First-principles data

With DFT (r2SCAN), we obtain for a VY3O6(11-20) slab [#148] a surface energy of 1.41 J/m2. Calculations on a Sn2CaO4(011) slab [#74] with DFT (r2SCAN) (remark: may be polar) yield a surface energy of 0.99 J/m2. With DFT (r2SCAN), we obtain for a Ta3AlO9(110) slab [#26] a surface energy of 0.92 J/m2. Calculations on the (107) surface of Tc2Al [I4/mmm] with DFT (r2SCAN) yield a surface energy of 2.98 J/m2. Calculations on a PtFe7N2(100) slab [#123] with DFT (r2SCAN) yield a surface energy of 1.82 J/m2. With DFT (r2SCAN), we obtain for the (110) surface of Nb6Co16Si7 [Fm-3m] a surface energy of 2.56 J/m2. Calculations on the (310) surface of ThCu4Al8 [I4/mmm] with DFT (r2SCAN) yield a surface energy of 1.28 J/m2. Calculations on an AlFe6B2(211) slab [#71] with DFT (r2SCAN) yield a surface energy of 2.32 J/m2. Calculations on a CrGaO3(53-1) slab [#15] with r2SCAN+U yield a surface energy of 1.34 J/m2. With r2SCAN+U, we obtain for the (110) surface of Sr2CrTaO6 [Fm-3m] a surface energy of 1.64 J/m2. Calculations on a pyrochlore lanthanum hafnium oxide(331) slab with DFT (r2SCAN) (remark: may be polar) yield a surface energy of 1.42 J/m2. Calculations on the (001) surface of SbTe5 [P2/m] with r2SCAN+rVV10 yield a surface energy of 0.36 J/m2.